DFT results

C₂N₂S₂Zn (C2/m, monoclinic) (pressure: 0.5 GPa) was studied in rVV10, where its cell volume per atom equals 16.5 A^3/atom.